the (1 1 0) MnPd3Al4 surface in P4/mmm (4.2 Å thick film) was studied in HSE12, where its workfunction equals 4.8 eV.
The (10-10) surface of Sc3AgAl3Ge2 in P-62m (17.5 Å film) was studied in r²SCAN+D3(BJ), where its workfunction equals 3.3 eV.
The (10-10) surface of Sc3CoAl3Sn2 in P-62m (18.0 Å film) was studied in MACE-MPA-0 (machine-learned potential), where its surface energy equals 1.0 J/m^2.
Within GGA-PBEsol, Ir substituting for Co (site 3 of 4) in Ta3NbCo8 in P3m1 (1 in 24) (remark: doubtful) is found to have a net spin magnetisation per cell of 2.57 μB.
Within r²SCAN+SOC, the (10-11) Ru2Pt3 surface in R-3m (9.4 Å thick film) is found to have a surface energy of 2.4 J/m^2.
ScRuNiZn in F-43m was studied in SevenNet-0 (machine-learned potential), where its compression modulus equals 128 GPa.
Within r²SCAN, Ni3Si4 in C2/m is found to have a calculated band gap of 0.0 eV.
Pt16BiSb in C2/m was studied in HSE, where its atomic volume equals 16 A^3/atom.
Within r²SCAN-L, TaNb3Al12 in P2/m is found to have a N(E) within ~0.4 eV of EF of 0.172 states/eV per atom.
Within PET-OMat-S (machine-learned potential), Au2Cu3InSn6 in P-3m1 is found to have a stiffness matrix element C44 of 22.11 GPa, a VRH Poisson's ratio of 0.374, a vL (polycrystal) of 3.210 km s⁻¹, a S-wave velocity of the polycrystalline material of 1.441 km s⁻¹ and an elastic Debye temperature θD of 171.7 K.
the (11-20) Ba2NiZn surface in R3m (4.3 Å thick film) was studied in WC, where its N(E) within ~0.2 eV of EF equals 0.450 states/eV per atom.
the (1 1 0) magnesium cyanamide surface in I-42d (12.6 Å thick film) was studied in HSE (remark: doubtful: the cells may differ in a second way, such as a distortion that only some of them made, so their differences needn't come from the stated change), where its calculated direct band gap equals 5.384 eV.
A (101) thin film of YNi2Cu4 (approximately 8 Å thick, indexed in the ordered unit cell, with Ag on the outermost Cu sites) was studied in rev-vdW-DF2, where its N(E) within ~0.2 eV of EF equals 0.595 states/eV per atom.
the (11-20) HfTi3C2N2 surface in R3m (7.7 Å thick film) was studied in HSE12 (remark: doubtful: it includes the strain energy of another functional's geometry), where its surface energy equals 3.3 J/m^2.
Within r²SCAN, a substitutional nickel impurity at the zinc site (Ni_Zn) (site 1 of 2) in Mg3Cd2Zn2O7 in Cm (on 1 of 6 sublattice sites) is found to have a cell parameter a of 10.95 angstrom, a lattice constant b of 3.296 angstrom, a c of 10.08 angstrom, an average nearest-neighbor distance at the 4-coordinate dopant site of 1.971 angstrom and a change in cell volume per atom of -0.115 %.
Within DFT-LDA, the (11-20) Zr2S3 surface in R-3 (9.2 Å thick film) is found to have a N(E) within ~0.2 eV of EF of 0.459 states/eV per atom.